First-principles data

We ran HSE06+D3(BJ) on a substitutional Br dopant (Br<sub>P</sub>) in orthorhombic black P (1/24 substitution) (remark: doubtful: it includes the strain energy of another functional's geometry) and found that its substitution energy is 2.50 eV.
When Au replacing Pt (Au<sub>Pt</sub>) in PtCu<sub>6</sub> in R-3m, no. 166 (1/4 substitution) is calculated with PBEsol, the substitution energy is 0.42 eV.
We ran r2SCAN on S replacing O (S<sub>O</sub>) (site 1 of 5) in monoclinic InVO<sub>4</sub> in C2/m, no. 12 (1/32 substitution) and found that its substitution energy is 3.43 eV.
When Sb replacing Bi (Sb<sub>Bi</sub>) in trirutile MgBi<sub>2</sub>O<sub>6</sub> (1/8 substitution) is calculated with optB88-vdW (remark: doubtful: it includes the strain energy of another functional's geometry), the substitution energy is -2.17 eV.
When Ag replacing Al (Ag<sub>Al</sub>) (site 4 of 4) in kyanite (Al<sub>2</sub>SiO<sub>5</sub>) (1/8 substitution) is calculated with optB86b-vdW (remark: doubtful: it includes the strain energy of another functional's geometry), the substitution energy is 9.54 eV.
When Li replacing Ga (Li<sub>Ga</sub>) (site 2 of 3) in Ba<sub>2</sub>PtPd<sub>3</sub>Ga<sub>4</sub> in C222, no. 21 (1/12 substitution) is calculated with PBEsol, the substitution energy is 0.42 eV.
We ran PBEsol on In substituting for Sn in Na2SnBr4 in Cmmm (1 in 4) and found that its substitution energy is 0.50 eV.
When Sb substituting for Cu in Ag2CuSiS4 in I-4 (1 in 4) is calculated with r2SCAN (remark: doubtful: it includes the strain energy of another functional's geometry), the substitution energy is 0.67 eV.
When Cd substituting for Sn in AgCu4Sn in F-43m (1 in 4) is calculated with r2SCAN, the substitution energy is 0.04 eV.
We ran PBEsol on Cd substituting for Mg (next to 12 Mg) in Mg7Sb in Fm-3m (1 in 28) and found that its substitution energy is -0.44 eV.
We ran r2SCAN on the point defect Au_Ir in IrCoCu2Al6 in P3m1 (1 in 4) and found that its substitution energy is 1.45 eV.
We ran PET-OMat-S (machine-learned potential) on As replacing Te (As<sub>Te</sub>) in a sheet of Hf<sub>2</sub>S<sub>3</sub>Te (1/6 substitution) and found that its substitution energy is 0.97 eV.
When P replacing Bi (P<sub>Bi</sub>) in rhombohedral perovskite BiAlO<sub>3</sub> (1/8 substitution) is calculated with PET-OMat-S (machine-learned potential), the substitution energy is -0.10 eV.
When Tl replacing In (Tl<sub>In</sub>) in Ti<sub>2</sub>MnIn in P4/mmm, no. 123 (1/8 substitution) is calculated with PBEsol, the substitution energy is 0.54 eV.
When Ge replacing Ga (Ge<sub>Ga</sub>) (5-fold site) in SrPtCuGa<sub>2</sub> in Cmme, no. 67 (1/12 substitution) is calculated with r2SCAN, the substitution energy is -0.13 eV.
We ran PBEsol on Pt replacing Fe (Pt<sub>Fe</sub>) (next to 1 Al and 13 Fe) in Fe<sub>8</sub>Al in I4/mmm, no. 139 (1/24 substitution) and found that its substitution energy is -0.19 eV.
When Ge substituting for In (site 1 of 4) in In4Ga3Sb7 in Cm (1 in 12) is calculated with N12 (remark: doubtful: it includes the strain energy of another functional's geometry), the substitution energy is 0.44 eV.
When Br replacing O (Br<sub>O</sub>) (site 2 of 4) in RbEuS<sub>2</sub>O<sub>8</sub> in C2/c, no. 15 (1/32 substitution) is calculated with PBEsol, the substitution energy is 1.48 eV.
We ran LDA on Sr replacing In (Sr<sub>In</sub>) in cubic In<sub>2</sub>Ge<sub>2</sub>O<sub>7</sub> (1/8 substitution) (remark: doubtful: it includes the strain energy of another functional's geometry) and found that its substitution energy is -1.59 eV.
We ran HSE06 on Cl substituting for F (site 2 of 3) in SbAuF6 in P-1 (1 in 24) (remark: doubtful: the cell isn't fully relaxed) and found that its substitution energy is 1.37 eV.
When La substituting for Y (next to 2 Pt, 1 S and 3 Se) in Y4PtSe2S in P2/m (1 in 16) is calculated with rev-vdW-DF2 (remark: doubtful: it includes the strain energy of another functional's geometry), the substitution energy is 0.12 eV.
When Cu substituting for Cr in V3Cr2 in I4/mmm (1 in 10) is calculated with MACE-MPA-0 (machine-learned potential), the substitution energy is 0.92 eV.
When As replacing N (As<sub>N</sub>) (site 2 of 3) in alpha-P<sub>3</sub>N<sub>5</sub> in C2/c, no. 15 (1/20 substitution) is calculated with HSE06 (remark: doubtful), the substitution energy is 3.57 eV.
When As replacing Ge (As<sub>Ge</sub>) (next to 3 Ge and 1 Sn) in Sn<sub>7</sub>Ge<sub>4</sub>Si<sub>3</sub> in Cm, no. 8 (1/12 substitution) is calculated with SevenNet-l3i5 (machine-learned potential), the substitution energy is 0.18 eV.
We ran r2SCAN+D3(BJ)-ATM on S replacing O (S<sub>O</sub>) (next to 2 Al and 1 V) in AlVO<sub>4</sub> in Pnc2, no. 30 (1/16 substitution) (remark: doubtful: it includes the strain energy of another functional's geometry) and found that its substitution energy is 4.12 eV.
When Se replacing S (Se<sub>S</sub>) (6-fold site) in ScTl<sub>2</sub>BiS<sub>4</sub> in P2/m, no. 10 (1/16 substitution) is calculated with r2SCAN, the substitution energy is 0.19 eV.
We ran r2SCAN on Mo replacing vanadium (Mo<sub>V</sub>) in Hf<sub>2</sub>Nb<sub>2</sub>VC<sub>5</sub> in R3m, no. 160 (1/4 substitution) and found that its substitution energy is 0.73 eV.
We ran HSE06 on P replacing N (P<sub>N</sub>) (next to 3 In, 2 Sc and 1 Y) in Y<sub>2</sub>ScInN<sub>4</sub> in Pmm2, no. 25 (1/16 substitution) (remark: doubtful: it includes the strain energy of another functional's geometry) and found that its substitution energy is 1.72 eV.
We ran rMS-RPBEl on P replacing N (P<sub>N</sub>) (site 2 of 2) in wurtzite-derived MgGeN<sub>2</sub> (1/16 substitution) and found that its substitution energy is 1.66 eV.
We ran r2SCAN+rVV10 on C replacing Ge (C<sub>Ge</sub>) in SnGeSi<sub>6</sub> in Amm2, no. 38 (1/4 substitution) and found that its substitution energy is 1.89 eV.
We ran r2SCAN+D3(BJ)-ATM on Ru_Cu in stannite Cu2HgSnTe4 (1 in 8) (remark: doubtful) and found that its substitution energy is 1.70 eV.
When Ga replacing Hg (Ga<sub>Hg</sub>) (site 3 of 4) in CdHg<sub>2</sub>Te<sub>3</sub> in Pm, no. 6 (1/8 substitution) is calculated with optB88-vdW (remark: doubtful: it includes the strain energy of another functional's geometry), the substitution energy is -0.15 eV.